Calculated properties

crystal; symmetry; system; theory; remark; result
wurtzite AlN; P63mc; Si on Al's site next to a vacancy of N, net spin 0 μB at charge -2 and 1 μB at charge -3; HISS; one charge is never the lowest (negative U); "mass-weighted atomic displacement between the relaxed -2 and -3 charge states 4.03 amu^½ Å; largest atomic displacement between the -2 and -3 charge states 0.74 Å"
alpha-Al2O3; -; Pt_Al, spin magnetic moments of 2 and 1 μB in charge states -1 and -2, respectively; DD-r2SCAN; one charge is never the lowest (negative U); "mass-weighted atomic displacement between the relaxed -1 and -2 charge states 7.73 amu^½ Å; largest atomic displacement between the -1 and -2 charge states 0.52 Å"